tetragonal SrAgZnSi2 in I-4m2, No. 119 by r2SCAN => smallest silicon–silicon separation d_min 2.37 Å, Ag–Si nearest-neighbor distance 2.60 Å, Zn–Si nearest-neighbor distance 2.60 Å, Sr–Si nearest-neighbor distance 3.27 Å
monoclinic KScGeTe3 in P2_1/m, No. 11 by r²SCAN+rVV10 => Ge–Te nearest-neighbor distance 2.66 Å, Sc–Te nearest-neighbor distance 2.89 Å, K–Te nearest-neighbor distance 3.47 Å
monoclinic TlTiV4S8 in C2/m, No. 12 by r2SCAN => V–S nearest-neighbor distance 2.28 Å, Ti–S nearest-neighbor distance 2.43 Å, Tl–S nearest-neighbor distance 3.31 Å
orthorhombic Ca3RhSi3 in Cmcm, No. 63 by r2SCAN => Rh–Si nearest-neighbor distance 2.48 Å, smallest silicon–silicon separation d_min 2.52 Å, Ca–Si nearest-neighbor distance 2.99 Å
rhombohedral terbium trialuminide in R-3m, No. 166 by r2SCAN => smallest aluminum–aluminum separation d_min 2.70 Å, Tb–Al nearest-neighbor distance 3.02 Å
tetragonal Cs2Mg2BiSb in P4mm, No. 99 by r²SCAN+rVV10 => Mg–Sb nearest-neighbor distance 2.94 Å, Mg–Bi nearest-neighbor distance 2.99 Å, Cs–Bi nearest-neighbor distance 3.84 Å, Cs–Sb nearest-neighbor distance 3.84 Å
WOBr4 in I4/m by r²SCAN+rVV10 => W–O nearest-neighbor distance 1.88 Å, W–Br nearest-neighbor distance 2.46 Å
Ta4Mo3 in R-3m by r2SCAN => smallest molybdenum–molybdenum separation d_min 2.72 Å, Ta–Mo nearest-neighbor distance 2.72 Å
monoclinic Pu2Tc2Ge2C in C2/m, No. 12 by r2SCAN => Tc–C nearest-neighbor distance 1.93 Å, Tc–Ge nearest-neighbor distance 2.52 Å, Pu–C nearest-neighbor distance 2.66 Å
hexagonal Tl3OsF8 in P6_3mc, No. 186 by r2SCAN => Os–F nearest-neighbor distance 1.89 Å, Tl–F nearest-neighbor distance 2.51 Å
rhombohedral Ra2CuO2Cl in R-3m, No. 166 by r²SCAN+rVV10 => Cu–O nearest-neighbor distance 1.78 Å, Ra–O nearest-neighbor distance 2.64 Å, Ra–Cl nearest-neighbor distance 3.40 Å
Hf2Zr6Pd3Ag in P4/mmm by r2SCAN => Hf–Pd nearest-neighbor distance 2.85 Å, Zr–Pd nearest-neighbor distance 2.90 Å, Zr–Ag nearest-neighbor distance 3.03 Å